DFT results

DFT-r2SCAN run on AlAs (001) with a Gd3Si5 overlayer finished: interface energy = -0.130 J/m²
DFT-r2SCAN run on Cd on ZnTe(110) finished: interface energy = 0.147 J/m²
DFT-r2SCAN run on InAlAs2 (001) with a HfB2 overlayer finished: interface energy = 2.05 J/m²
DFT-r2SCAN run on InGaAs2 (001) with a Bi overlayer finished: interface energy = 0.580 J/m²
DFT-r2SCAN run on PtSi on GaP(110) finished: interface energy = 0.712 J/m²
DFT-r2SCAN run on In2AsP (001) with a Hf overlayer finished: interface energy = -1.00 J/m²
DFT-r2SCAN run on AlAs (110) with a NbB2 overlayer finished: interface energy = 1.40 J/m²
DFT-r2SCAN run on AlGaAs2 (110) with a Nb overlayer finished: interface energy = 0.386 J/m²
DFT-r2SCAN run on CdTe (001) with a Pd2Si overlayer finished: interface energy = 0.879 J/m²
DFT-r2SCAN run on InAs (110) with a PtSi overlayer finished: interface energy = 0.646 J/m²
DFT-r2SCAN run on Ge (110) with a Hf5Ge3 overlayer finished: interface energy = 0.667 J/m²
DFT-r2SCAN run on AlSb (001) with a NbC overlayer finished: interface energy = 1.24 J/m²
DFT-r2SCAN run on SiGe (110) with a TiSi overlayer finished: interface energy = 1.53 J/m²
DFT-r2SCAN run on CdS (0001) with a CaSi overlayer finished: interface energy = -1.11 J/m²
DFT-r2SCAN run on Si (111) with a WSi2 overlayer finished: interface energy = 1.73 J/m²
DFT-r2SCAN run on AlP (110) with a RhGe overlayer finished: interface energy = 0.809 J/m²
DFT-r2SCAN run on Y3Si5 on InP(110) finished: interface energy = -0.0790 J/m²
DFT-r2SCAN run on CdSe (0001) with a Pd overlayer finished: interface energy = 0.341 J/m²
DFT-r2SCAN run on Ge (001) with a Ti5Si3 overlayer finished: interface energy = 0.829 J/m²
DFT-r2SCAN run on Ge (001) with a PtSi overlayer finished: interface energy = 0.552 J/m²
DFT-r2SCAN run on SiGe (110) with a Hf2Si overlayer finished: interface energy = 1.09 J/m²
DFT-r2SCAN run on Tm on Ga2AsP(001) finished: interface energy = -3.86 J/m²
DFT-r2SCAN run on ErAs on InP(001) finished: interface energy = -0.0398 J/m²
DFT-r2SCAN run on Sc3Si5 on Ge(110) finished: interface energy = 0.0871 J/m²
DFT-r2SCAN run on Lu on Si(111) finished: interface energy = -1.78 J/m²
DFT-r2SCAN run on YGe on SiGe(001) finished: interface energy = 0.811 J/m²
DFT-r2SCAN run on Al on Si(001) finished: interface energy = 1.01 J/m²
DFT-r2SCAN run on SiGe (001) with an ErSi overlayer finished: interface energy = 0.945 J/m²
DFT-r2SCAN run on Re on GaAs(110) finished: interface energy = 1.73 J/m²
DFT-r2SCAN run on CdZnTe2 (110) with an Ir overlayer finished: interface energy = 1.43 J/m²
DFT-r2SCAN run on YAs on Ga2AsP(001) finished: interface energy = 1.08 J/m²
DFT-r2SCAN run on Ta on Ga2AsSb(110) finished: interface energy = 0.727 J/m²